According to PBEsol ΔSCF on r2SCAN+rVV10 geometries, a surface Ru atom (bonded to 6 Al and 4 Ru, and to C of the adsorbate; 0.1 Å above the adsorbate-free surface's top heavy atom) beside reacted SiMe3(OMe) (split into C3H9OSi (on Al and Ru) and CH3 (on Al and Ru)) on bare RuAl(110) (coverage 1.00 per nm²) (remark: its lab check passed, but had no case like this; other products may be lower) has a Ru 3d5/2 CLS relative to the substrate component of 0.12 eV.